Computed values

Q: What does ωB97M-V//ωB97X-D3(BJ) give for the gas-phase dissociation Ir(thd)(CO)2 → Ir(CO)2 + thd (thd: 2,2,6,6-tetramethyl-3,5-heptanedionato) (remark: not checked against measurements)?
A: The bond dissociation energy (BDE) at 0 K is 4.49 eV.

Task: estimate the r2SCAN-D4//ωB97X-D3(BJ) result for Ir(CO)(PH3) → Ir(PH3) + CO (gas phase) (remark: not checked against measurements).
Answer: bond dissociation energy (BDE) at 0 K 2.70 eV

Task: estimate the r2SCAN-D4//ωB97X-D3(BJ) result for the gas-phase dissociation V(O)H2 → VH2 + O (remark: not checked against measurements).
Answer: bond dissociation energy (BDE) at 0 K 6.64 eV

Q: What does r2SCAN-D4//ωB97X-D3(BJ) give for CH2NH2–CH2NH2 bond cleavage in gas-phase H2NCH2CH2NH2 (parent molecule: ethylenediamine) (remark: not checked against measurements)?
A: The bond dissociation energy (BDE) at 0 K is 2.81 eV.

Task: estimate the ωB97M-V//ωB97X-D3(BJ) result for the gas-phase dissociation Mo(CO)2(NH3) → Mo(CO)2 + NH3 (remark: not checked against measurements; a ground state's spin is unsure).
Answer: bond dissociation energy (BDE) at 0 K 1.22 eV

Task: estimate the r2SCAN-D4//ωB97X-D3(BJ) result for the gas-phase dissociation 4-FC6H4NH2 → C6H6N (SMILES Nc1cc[c]cc1) + F (parent molecule: 4-fluoroaniline) (remark: not checked against measurements).
Answer: bond dissociation energy (BDE) at 0 K 5.30 eV

Q: What does r2SCAN-D4//ωB97X-D3(BJ) give for the gas-phase dissociation Cu(acac)(OH2) → Cu(acac) + H2O (acac: acetylacetonato) (remark: not checked against measurements)?
A: The bond dissociation energy (BDE) at 0 K is 0.79 eV.

Q: What does PBE0-D3(BJ)//ωB97X-D3(BJ) give for the gas-phase dissociation RhCl(CO) → Rh(CO) + Cl (remark: not checked against measurements; a ground state's spin is unsure)?
A: The bond dissociation energy (BDE) at 0 K is 3.40 eV.

Q: What does r2SCAN-D4//ωB97X-D3(BJ) give for the removal of one fluorine atom from an isolated SiF2I2 molecule to leave SiFI2 (remark: not checked against measurements)?
A: The bond dissociation energy (BDE) at 0 K is 6.28 eV.

Task: estimate the B2GP-PLYP-D3(BJ)//ωB97X-D3(BJ) result for the gas-phase dissociation SiF(OMe)3 → Si(OMe)3 + F (remark: not checked against measurements).
Answer: bond dissociation energy (BDE) at 0 K 7.01 eV

Task: estimate the PBE0-D3(BJ)//ωB97X-D3(BJ) result for the gas-phase dissociation RuI2(CO)2 → RuI2(CO) + CO (remark: not checked against measurements).
Answer: bond dissociation energy (BDE) at 0 K 1.88 eV

Q: What does B2GP-PLYP-D3(BJ)//ωB97X-D3(BJ) give for the removal of one bromine atom from an isolated SiOFBr molecule to leave SiOF (remark: not checked against measurements)?
A: The bond dissociation energy (BDE) at 0 K is 3.62 eV.